crystal & symmetry & system & functional & remark & result \\
\hline
PbCa2I6 & P-31m & neutral missing Ca atom, supercell of 27 atoms & HSE03 & - & theoretical widest band gap in the vicinity of the Fermi level 4.016 eV; largest on-site spin moment 0.000 μB \\
brownmillerite C2A & - & - & DFT-LDA & - & theoretical widest band gap in the vicinity of the Fermi level 3.631 eV; theoretical HOMO-LUMO gap 3.631 eV \\
MnMgRb2F6 & P4/mmm & neutral Mn self-interstitial, supercell of 30 atoms & HSE06 hybrid DFT & not the ground state; doubtful & theoretical widest band gap in the vicinity of the Fermi level 1.411 eV \\
InGd3O6 & Cmc2_1 & neutral Gd self-interstitial, supercell of 40 atoms & DFT (PBEsol) & - & theoretical widest band gap in the vicinity of the Fermi level 0.839 eV; theoretical HOMO-LUMO gap 0.000 eV \\